Calculated properties

Calculations on KSrBiI6 (P312) (fixed KCaBiI6 cell) with DFT (PBEsol) (remark: without LO-TO splitting) yield an ω_max(Γ) of 145 cm⁻¹.

With MACE-MPA-0 (machine-learned potential), we obtain for Ti2AlO (P63/mmc) a single-crystal elastic constant C44 of 111.5 GPa, a ν_H of 0.282, a polycrystalline longitudinal elastic wave velocity v_l of 7.938 km s⁻¹, a polycrystalline transverse sound velocity of 4.376 km s⁻¹ and a θ_D from the mean sound velocity of 618.9 K.

With PET-MAD-S 1.6 (machine-learned potential), we obtain for ordered Sc0.25Al0.75N (R3m) a V/N of 11.4 A^3/atom.

Calculations on Hf2ZrSSe5 (Cm) with r²SCAN+D3(BJ) yield a hole effective mass m_h* harmonically averaged over directions of 0.594 m_0, a maximum phonon frequency at Γ (simulation cell) of 294.4 cm⁻¹ and an excess enthalpy over a mechanical mixture of P31m Zr3SSe5 and P31m Hf3SSe5 of 0.388 meV atom⁻¹.